DFT results

Within r2SCAN, Sb3GaN4 [P3m1] is found to have a D_calc of 6.572 g/cm3, an average nearest-neighbor distance of 2.090 Å, a lattice constant a of 3.448 Å, a c lattice constant of 12.05 Å and an average nearest-neighbor distance at the 4-coordinate Sb site of 2.384 Å.